Compound & Space group & System & Theory & Lowest optical phonon at the zone centre (negative if imaginary) [cm⁻¹] \\
\hline
cubic perovskite CsCdF3 & Pm-3m & +2% biaxial strain in the (001) plane, other dimensions held & GGA-PBEsol & 69.52 \\